KBeP (P-6m2, No. 187) by PET-MAD-S 1.6 (machine-learned potential) -> V/N 20.7 Å³/atom
TaNb3AsBi3 (Pmm2, No. 25), ε_[010] = -1.2%, uniaxial by MACE-MPA-0 (machine-learned potential) -> V/N 21.7 Å³/atom